Simulation summary

Compound & Case & Theory & Remark & E$_{rem}$, lowest value among the sites found, any ligands sourced from the surface [eV] \\
\hline
Si$_{0.5}$Ge$_{0.5}$(100)-2×1 with one Cl per dimer atom, post-replacement of 4.9 Cl/nm² with F & removal of one surface atom as GeF4(g), 1.23 nm² surface cell & rev-vdW-DF2//r2SCAN+rVV10 & not checked against measurements; a rebuilt layer, which a real surface needn't reach; an upper bound; one random arrangement of the alloy & 5.96 \\
Cl-adsorbed NiSi(010) (14.2 atoms/nm² on the bare surface, Pnma setting with b shortest) & removal of one surface atom as NiCl2(g), 1.13 nm² surface cell & RPBE//r2SCAN+rVV10 & not checked against measurements; a rebuilt layer, which a real surface needn't reach; an upper bound; the starting surface has a lower form & 2.17 \\
HF/β-Si$_3$N$_4$(0001) (adsorbed amount 1.3 nm⁻², surface groups before adsorption: 6.0 F/nm² and 6.0 NH/nm²) & removal of one surface atom as NH3(g), 1.50 nm² surface cell & rev-vdW-DF2//r2SCAN+rVV10 & not checked against measurements; a rebuilt layer, which a real surface needn't reach; an upper bound & 1.02 \\
(-111) surface of monoclinic ZrO$_2$, bare at first, then loaded with 5.3 HCl per nm² & removal of one surface atom as H2O(g), 1.33 nm² surface cell & rev-vdW-DF2//r2SCAN+rVV10 & not checked against measurements; a rebuilt layer, which a real surface needn't reach; an upper bound & 1.34 \\
AlN(10-10) surface carrying 8.6 adsorbed hydrogen atoms per nm², with no adsorbates beforehand & removal of one surface atom as NH3(g), 0.93 nm² surface cell & r2SCAN+rVV10 & not checked against measurements; an upper bound & 6.09 \\
amorphous HfO$_2$ with an initial OH coverage of 6.7 nm⁻², after substitution of 5.0 OH/nm² by Cl & removal of one surface atom as HfCl4(g), 1.20 nm² surface cell & HSE06//r2SCAN+rVV10 & not checked against measurements; a rebuilt layer, which a real surface needn't reach; an upper bound; one patch of a glass that a learned potential made & 5.55 \\
Mo(110) surface carrying 10.7 adsorbed bromine atoms per nm², with no termination before adsorption & removal of one surface atom as MoBr(g), 0.84 nm² surface cell & r2SCAN+rVV10 & not checked against measurements; an upper bound & 5.59 \\
RuO$_2$(110) at zero adsorbate coverage & removal of one surface atom as Ru(g), 1.18 nm² surface cell & rev-vdW-DF2//r2SCAN+rVV10 & not checked against measurements; an upper bound; its electronic state is in doubt & 8.45 \\
initially bare Al(111), after adsorbing 3.6 O per nm² & removal of one surface atom as AlO(g), 0.83 nm² cell & rev-vdW-DF2//r2SCAN+rVV10 & not checked against measurements; an upper bound & 5.86 \\
H-terminated Si(110) (one H per top Si atom) with 4.8 H per nm² replaced by Cl & removal of one surface atom as SiCl4(g), 1.25 nm² surface cell & rev-vdW-DF2//r2SCAN+rVV10 & not checked against measurements; an upper bound & 5.43 \\
(0001)-oriented α-Al$_2$O$_3$ with 2.9 HBr/nm² adsorbed on a previously adsorbate-free surface & removal of one surface atom as H2O(g), 1.37 nm² surface cell & RPBE//r2SCAN+rVV10 & not checked against measurements; an upper bound & 1.65 \\
Cu(111) surface carrying 18.2 adsorbed fluorine atoms per nm², with no termination before adsorption & removal of one surface atom as CuF(g), 0.66 nm² surface cell & RPBE//r2SCAN+rVV10 & not checked against measurements; a rebuilt layer, which a real surface needn't reach; an upper bound & 1.70 \\